Calculated properties

Q: What does PET-OMAD-S (machine-learned potential) give for HfZr2N3 in No. 164?
A: The single-crystal elastic constant C44 is 187.0 GPa, the isotropic Poisson ratio (VRH) is 0.262, the aggregate compressional wave velocity VP is 6.779 km s⁻¹, the polycrystalline shear wave velocity is 3.850 km s⁻¹ and the Debye characteristic temperature from elastic data is 562.2 K.

Task: estimate the LDA result for ordered Hf0.25Ti0.75 in No. 123.
Answer: N(E) within ~0.4 eV of EF 1.728 states/eV per atom

Task: estimate the PBE result for Ti2Si3C5 in No. 160.
Answer: unit-cell edge length a 3.174 Å and unit-cell parameter c 39.67 Å

Task: estimate the PBE result for PdSe2 in No. 205.
Answer: formation energy -0.25 eV per atom

Task: estimate the PBE+D3(BJ) result for ordered HgS0.5Se0.5 in No. 156 (ε_biaxial = -3%, strain plane (0001)).
Answer: calculated largest spacing between adjacent energy levels near the Fermi level 0.265 eV and calculated E_LUMO − E_HOMO 0.000 eV

Q: What does LDA give for GeSi4C in No. 156 (remark: doubtful: it includes the strain energy of another functional's geometry)?
A: The formation energy is 0.32 eV per atom.

Task: estimate the LDA result for a neutral Ge vacancy (site 2 of 2) in SnGe2SiO8 in No. 3 (24-atom supercell).
Answer: net spin magnetic moment per cell 4 μ_B and largest on-site spin moment 0.513 μ_B

Task: estimate the PBE result for a Mn-on-Zn substitution (next to 3 Se and 1 Te) in Zn2HgSeTe2 in No. 156 (substituted fraction x = 1/8) (remark: doubtful).
Answer: net spin magnetic moment per cell 5.001 μ_B and largest on-site spin moment 4.186 μ_B

Q: What does PBEsol give for the Na3As-type Na3Sb (0001) surface (14.3 Å thick film)?
A: The electron affinity is 2.29 eV.
In the lab, Na3Sb (hexagonal, P63/mmc) shows an electron affinity of 2.5 eV (n-type photocathode).

Task: estimate the HSE06@PBE result for a neutral Si-on-Ge antisite defect (next to 1 Ge and 3 Si) in ordered Si0.5Ge0.5 in No. 11 (in-plane biaxial strain of +2%, (001) orientation (pseudocubic {110}), 64-atom simulation cell).
Answer: calculated largest spacing between adjacent energy levels near the Fermi level 0.924 eV and calculated E_LUMO − E_HOMO 0.924 eV
Experiment gives Si0.5Ge0.5 (alloy, amorphous) an optical gap of 1.43 eV (film, hydrogenated a-Si,Ge:H, about 50 at.% Ge, magnetron sputtered, Tauc plot).

Task: estimate the PET-OMat-S (machine-learned potential) result for the rocksalt LuSe (110) surface in No. 225 (9.8 Å thick film).
Answer: surface energy 0.60 J m⁻²

Task: estimate the PET-OMAD-S+D3(BJ) (machine-learned potential) result for a neutral Pb vacancy (6-fold site) in Pb3ZrTi2O9 in No. 6 (30-atom cell, chemical potentials of the pure elements).
Answer: ΔEf 4.32 eV

Task: estimate the PBEsol result for VGe2Sb in R3m.
Answer: average volume per atom 19.2 Å^3/atom

Q: What does PBE give for La5YO9 in No. 156?
A: The unit-cell edge length a is 3.904 Å and the unit-cell parameter c is 18.42 Å.

Q: What does LDA give for a neutral Ir vacancy (site 2 of 2) in RhIr3O8 in No. 65 (24-atom supercell)?
A: The average displacement of first-nearest-neighbor atoms away from the defect site is 0.078 Å and the largest displacement magnitude among host-lattice atoms is 0.109 Å.

Q: What does PBE give for Se substituting for Te (next to 3 Pt) in PtPdTe4 in P-3m1 (1 in 16)?
A: The N(E) within ~0.4 eV of EF is 0.424 states/eV per atom.